PET-MAD-S 1.6 (machine-learned potential) gives Ge_B in orthorhombic GaAl2BP4 (Pmm2, #25) (site fraction 1/4) a substitutional energy of -0.7 eV. PBE predicts that the (110) surface of Mg2SO (P4/mmm) (4.9 Å film) has an ionization energy of 5.7 eV. PBEsol predicts that the (100) facet of monoclinic Sc2InN3 (C2/m, #12) (slab thickness = 13.6 Å) has a conduction band minimum below the vacuum level of 3.4 eV. vdW-DF-C09 gives Sb substituting for Si in β-Y2Si2O7 (C2/m) (1 in 6) a M_tot per cell of 1 Bohr magnetons and a maximum local spin moment of 0.330 Bohr magnetons. PBE gives monoclinic Sb3AlGa2P2As4 (Cm, #8) an average volume per atom of 25 Å³/atom. PBEsol gives N_O (4-fold site) in tetragonal Sr2ZrTiO6 (I4/m, #87) (dopant: N, 16.7%) a calculated largest energy gap near the Fermi level of 1.486 eV and a calculated highest occupied to lowest unoccupied eigenvalue gap of 0.000 eV. r2SCAN gives the (100) facet of orthorhombic PdNiGe2 (Pmn21, #31) (slab thickness = 14.3 Å) a mean density of states in a window of roughly ±0.2 eV centred on E_F of 0.386 states/eV per atom. r2SCAN predicts that Ni2Cu3 (C2/m) has a length of lattice vector a of 7.849 Å, a unit cell dimension b of 3.544 Å, a c lattice constant of 5.558 Å, a calculated density of 9.302 g/cm^3, an average nearest-neighbor distance ⟨d_NN⟩ of 2.481 Å and an angle β between the conventional lattice vectors a and c of 134.6 °.